With HSE06, we obtain for Na3H2At (I4/mmm) (+1% biaxial strain in the (001) plane) a calculated smallest valence-to-conduction band gap at the same k-point of 4.427 eV.

With HSE06+D3, we obtain for PSF3 (Pmn21) (at 1.5 GPa) a calculated smallest valence-to-conduction band gap at the same k-point of 6.197 eV.